With PBEsol+SOC, we obtain for a neutral Fe-on-Ru antisite in RuFe2Al3 (space group P4/mmm) (24-atom cell) a density of states within about 0.4 eV of the Fermi level of 0.909 states/eV per atom, a net spin moment of the cell of 11.53 μB, a largest spin moment on one atom of 1.558 μB and a largest orbital moment on one atom, in size of 0.046 μB.

With r2SCAN50, we obtain for Ta₄Zn₃CaN₄O₈ (space group P-42m, no. 111) (remark: doubtful: it includes the strain energy of another functional's geometry) an energy of mixing from CaTaNO2 and ZnTaNO2 in the I4/mcm structure of 4.407 meV/atom.

With DFT-LDA, we obtain for substitutional oxygen on the nitrogen site (next to 2 Al, 1 Ga and 1 In) in Al₃GaInN₅ (space group Cm, no. 8) (1 of 15 replaced) (remark: doubtful: it includes the strain energy of another functional's geometry) a substitution energy of -0.98 eV.

With DFT (PBEsol), we obtain for Pb6Cd2TeSSe6 (space group I4mm) a density of states within about 0.4 eV of the Fermi level of 0.094 states/eV per atom.

With DD-RSH-CAM, we obtain for N substituting for O (site 1 of 2) in KNaWO2F4 (space group P4/nmm) (25% N) (remark: doubtful: the k-mesh, or the interpolation on it, may be too coarse) a computed widest gap near the Fermi level of 5.373 eV and a computed gap between filled and empty levels of 5.373 eV.

With HSE06 hybrid DFT, we obtain for the (100) NbK₂RbO₄ surface (space group I-42m, no. 121) (slab thickness = 11.8 Å) a computed band gap of 4.41 eV.

Calculations on the (110) CoCrTi₂ surface (space group Fm-3m, no. 225) (slab thickness = 4.2 Å) with DFT (PBEsol) yield a surface energy of 2.44 J/m².

Calculations on a (100) surface slab of Ni₅Pt₂Fe₂ (~12 Å thick, indexed on the ordered crystal's axes, outermost Ni replaced by Co) with r2SCAN meta-GGA yield a density of states within about 0.2 eV of the Fermi level of 0.778 states/eV per atom, a spin polarisation near the Fermi level of -63.99 % and a largest spin moment on one atom of 3.050 μB.

With DFT (PBEsol), we obtain for Al₃CuPt₂ (space group P-4m2, no. 115) a density of states within about 0.4 eV of the Fermi level of 0.389 states/eV per atom.

Calculations on Ga₅Co₄Rh (space group P4/mmm, no. 123) with HISS yield a computed band gap of 0.00 eV.

Calculations on substitutional calcium on the lutetium site in LuO₂ (space group C2/m, no. 12) (1 of 8 replaced) with DFT (PBEsol) yield a computed widest gap near the Fermi level of 3.897 eV and a computed gap between filled and empty levels of 0.000 eV.

Calculations on an atomically thin sheet of Ag₂TeI₆ with r2SCAN meta-GGA yield a lattice constant a of 7.475 Å and a height between the outermost atoms of 3.451 Å.

Calculations on the neutral nitrogen vacancy in BiInCa₂N (space group P4/mmm, no. 123) (periodic cell with 30 atoms) with r2SCAN meta-GGA yield a mean outward shift of the defect site's first shell of neighbours of 0.059 Å and a largest shift of a host atom of 0.220 Å.

Calculations on substitutional silver on the copper site in CuBa₂HgO₄ (space group P4/mmm, no. 123) (1 of 4 replaced) with vdW-DF-cx (remark: doubtful: it includes the strain energy of another functional's geometry) yield a substitution energy of 1.39 eV.

Calculations on an atomically thin sheet of AgScP₂Se₆ (space group P-31c, no. 163) (1-layer-thick film) with MACE-MPA-0+D3(BJ) (machine-learned potential) yield a cleavage energy of 0.39 J/m².

With HSE06 hybrid DFT, we obtain for the neutral bismuth vacancy (12-fold site) in Bi₂Mg (space group C2/m, no. 12) (36-atom supercell, Bi-rich conditions) (remark: doubtful: it includes the strain energy of another functional's geometry) a defect formation energy of 0.21 eV.

With r2SCAN+rVV10, we obtain for substitutional rhenium on the molybdenum site (site 6 of 7) in Mo₁₃Nb₃ (space group Amm2, no. 38) (1 of 26 replaced) a density of states within about 0.4 eV of the Fermi level of 0.519 states/eV per atom.

With PET-OMat-S (machine-learned potential), we obtain for Co₄Fe₃Mn₅Si₄ (space group P-43m, no. 215) a transverse speed of sound in a polycrystal of 3.853 km/s and an elastic Debye temperature of 575.5 K.

With r2SCAN meta-GGA, we obtain for the (100) Sn₆Au₂Pd surface (space group C2/m, no. 12) (slab thickness = 15.1 Å) a mean distance to the nearest neighbour of 2.758 Å, a distance between the film's outermost nuclei of 14.65 Å and a shortest distance between two atoms of 2.673 Å.

With HISS, we obtain for the (010) Hg₂Cd₂STe₃ surface (space group Cm, no. 8) (slab thickness = 4.5 Å) a computed smallest direct gap of 2.597 eV.

With rSCAN, we obtain for substitutional magnesium on the gallium site (next to 3 As and 1 P) in Ga₂In₂PAs₃ (space group Pm, no. 6) (dopant: Mg, 25%) a computed widest gap near the Fermi level of 0.643 eV and a computed gap between filled and empty levels of 0.000 eV.

Calculations on the (001) Zn₂La₄O surface (space group I4/mmm, no. 139) (slab thickness = 21.8 Å) with MACE-MPA-0 (machine-learned potential) yield a surface energy of 0.59 J/m².

With HISS, we obtain for a neutral tellurium antisite on the sulfur site (site 1 of 3) in Cd₆MgS₃Te₄ (space group R3m, no. 160) (periodic cell with 42 atoms) a computed widest gap near the Fermi level of 1.319 eV and a computed gap between filled and empty levels of 1.319 eV.

With HSE12, we obtain for Cd₂KRbAs₂ (space group P-3m1, no. 164) a computed widest gap near the Fermi level of 0.736 eV and a computed gap between filled and empty levels of 0.736 eV.

Calculations on the (100) SnCs₂Cl₄Br₂ surface (space group I4/mmm, no. 139) (slab thickness = 3.8 Å) with r2SCAN meta-GGA yield an ionization potential of 7.01 eV.

With DFT (PBEsol), we obtain for Ti substituting for Ni in V3Ni (space group Pm-3n) (1 in 8) a density of states within about 0.4 eV of the Fermi level of 1.235 states/eV per atom.

With HSE06 hybrid DFT, we obtain for substitutional chlorine on the oxygen site in delafossite CoPtO₂ (1 of 14 replaced) a density of states within about 0.4 eV of the Fermi level of 0.271 states/eV per atom.

With r2SCAN meta-GGA, we obtain for NiPd₂ (space group I4/mmm, no. 139) a net moment of 0.55 μB per atom.

Calculations on CrTi₂Zr₂N₅ (space group I4/mmm, no. 139) with DFT (PBEsol) yield a density of states within about 0.2 eV of the Fermi level of 0.381 states/eV per atom, a spin polarisation near the Fermi level of -7.87 %, a shear modulus (Hill average) of 167.2 GPa, a Young's modulus (Hill average) of 414.1 GPa, an elastic constant C11 of 487.8 GPa and an elastic constant C12 of 189.1 GPa.

Calculations on Fe substituting for Mn in MgMnC2O6 (space group R-3) (1 in 4) with r2SCAN meta-GGA yield a lattice constant a of 4.694 Å, a lattice constant c of 15.20 Å, a mean distance from the doped site to its 6 nearest neighbours of 2.158 Å and a change in volume per atom of -0.723 %.

With DFT (PBEsol), we obtain for the neutral zinc vacancy in ZnAg₂La₅ (space group I4/mcm, no. 140) (periodic cell with 32 atoms) a density of states within about 0.4 eV of the Fermi level of 1.169 states/eV per atom.

Calculations on the (100) Zn₄STe₃ surface (space group I-42m, no. 121) (slab thickness = 11.8 Å) with DFT (PBEsol) yield a computed band gap of 0.87 eV.